First-principles data

When the reaction O-H* + SiMe3(NMe2) → O-SiMe3* + HNMe2 (SiMe3(NMe2) = (dimethylamino)trimethylsilane) on SiOCH, modeled as methylated amorphous SiO₂ with 2.8 Si-CH₃ and 1.4 OH per nm² (1.45 nm² cell, gas at 10 Pa) is calculated with transition-state theory on rev-vdW-DF2//r²SCAN+rVV10 (remark: this method missed its lab check on sticking probabilities; one patch of a glass that a learned potential made; the slab may have a lower form), the log₁₀ of the net reaction rate per surface site (s⁻¹) at 150 °C, side reactions ignored is -0.5, the log₁₀ of the net reaction rate per surface site (s⁻¹) at 250 °C, side reactions ignored is -0.8, the log₁₀ of the net reaction rate per surface site (s⁻¹) at 350 °C, side reactions ignored is -1.0 and the log₁₀ of the net reaction rate per surface site (s⁻¹) at 450 °C, side reactions ignored is -1.2.